Simulation summary

| crystal | symmetry | case | method | remark | formation energy E_f [eV] |
|---|---|---|---|---|---|
| Ba2Pt3Zn6 | P31m | neutral Zn vacancy (8-fold site), 33-atom cell, from the pure elements | GGA-PBEsol | doubtful | 0.8 |